Compound	System	Theory	Remark	Result
phosphosilicate glass with one P to eight Si (modelled as Si32P4O74)	one H2O molecule	transition-state theory on PBE0-D3(BJ) on r2SCAN+rVV10 geometries	not checked against measurements; the glass is a bond-switching model; may hold only below about 10^4 Pa; uncertain by an order of magnitude or more; a real film may be far more permeable; in some cells a lower path may be missing, or one of the path's saddles is unconfirmed, so the barrier may be too low	log10 of the permeability coefficient in mol/(m·s·Pa) at infinite dilution and 25 °C, median over 5 simulation cells -20.9
Ir_5 supported on α-cristobalite SiO2(101) with Si-CH3 groups at a coverage of 4.9 nm⁻²	-	r2SCAN+rVV10	this method missed its lab check; reactions weren't searched for, so a lower one may exist	energy of the configuration with broken surface bonds relative to the lowest-energy intact one -2.09 eV